Computed values

Sr2CrWO8 (space group I-4, no. 82)
functional: DFT (r2SCAN)
G-modulus: 34 GPa
Young modulus: 90 GPa

ordered Sc0.1Al0.9N (space group P3m1, no. 156)
functional: DFT (r2SCAN)
G-modulus: 124 GPa
Young modulus: 308 GPa